Computed values

1. anatase-type SnO2: SCAN+rVV10 enthalpy of formation -1.84 eV atom⁻¹; vs measured: SnO2 (rutile, P42/mnm): formation enthalpy -138.8 kcal/mol, or -2.006 eV/atom
2. LaCo2Ge2 (space group I4/mmm): r²SCAN ρλ along the c-axis 9.255 10⁻¹⁶ Ω m²
3. Li2Sr2BrCl5 (space group P1): HSE06 atomic volume 26.7 Å3/atom
4. AgInSn (space group P2/m): optB86b-vdW density of states within about 0.2 eV of the Fermi energy 0.366 states/eV per atom
5. CoIr3Ge4 (space group Pm): r²SCAN atomic volume 15.0 Å3/atom
6. MoGa (space group Cmcm): BEEF-vdW atomic volume 15.4 Å3/atom
7. Ge6STe5 (space group P-3m1): r2SCAN+rVV10+SOC atomic volume 25.0 Å3/atom
8. LaCuRhGe2 (space group I-4m2): WC density of states within about 0.2 eV of the Fermi energy 0.705 states/eV per atom